Formula & System & Functional & Result \\
\hline
w-AlN & pair made of a calcium atom occupying an aluminum lattice site and a magnesium atom occupying an aluminum lattice site & r²SCAN & ΔE relative to the closest pair (lowest found, q = -2, d = 4.37 Å) -0.27 eV \\
wurtzite GaN & pair made of a beryllium atom occupying a gallium lattice site and an indium atom occupying a gallium lattice site & r²SCAN & ΔE relative to the closest pair (lowest found, q = -1, d = 4.5 Å) 0.06 eV \\